- NiAs-type PtSn: SOGGA density of states within about 0.2 eV of the Fermi level 0.356 states/eV per atom, mean Fermi velocity 9.874 10⁵ m/s
- ZnPt2In (space group Pmm2, no. 25), +1% biaxial strain in the (010) plane: AM05 density of states within about 0.2 eV of the Fermi level 0.274 states/eV per atom, mean Fermi velocity 10.24 10⁵ m/s, energy relative to the unstrained cell 2.728 meV/atom, mean in-plane stress, positive in tension 2.557 GPa
- NaLuO2 (space group R3m, no. 160), on the lattice of NaScO2: HSE06+BSE (remark: doubtful) binding energy of the lowest direct exciton 0.758 eV, energy of the lowest bright exciton 5.309 eV, refractive index at 589 nm with excitons 2.001
- Sb2S3 (space group P2_1/m, no. 11): DFT-HSE06 mean distance from the S site to its first shell of neighbours 2.766 Å
- AgCu7 (space group P4/mmm, no. 123): DFT-r2SCAN density of states within about 0.2 eV of the Fermi level 0.286 states/eV per atom
- SrZnOTe (space group P6_3mc, no. 186): AM05 calculated band gap 1.95 eV
- Cd4MgSe2Te3 (space group Imm2, no. 44): DFT-PBEsol electron effective mass 0.08 m_e
- Fe2RuZn3 (space group P4/mmm, no. 123), on the lattice of Fe2RuAl3: DFT-r2SCAN (remark: doubtful: it relaxed to a cell whose proportions differ from the given one's by over 8%) lowest optical phonon at the zone centre (negative if imaginary) 116.5 cm⁻¹